| crystal | symmetry | system | functional | remark | result |
|---|---|---|---|---|---|
| Al5As2Sb3 | Cm, No. 8 | tin substitutional on antimony (SnSb) (site 2 of 2), 1 out of 9 | r2SCAN | doubtful | total spin moment per cell 0.105 μ_B; highest spin magnetic moment among all atomic sites 0.012 μ_B |
| WTa2ZrC4 | I-4m2, No. 119 | (100) face, 4.5-Å-thick slab | HSE06 | doubtful: it includes the strain energy of another functional's geometry | surface energy σ 1.57 J/m2 |
| W4Ta3Mo9 | Pm-3m | - | PBEsol | - | volume 15.7 Å³ per atom |
| Cd2Gd | P6/mmm, No. 191 | - | LDA (VWN) | - | average DOS within approximately ±0.4 eV of the Fermi level 1.689 states/eV per atom; spin polarisation of the electronic states near the Fermi level -55.84 %; highest spin magnetic moment among all atomic sites 7.031 μ_B |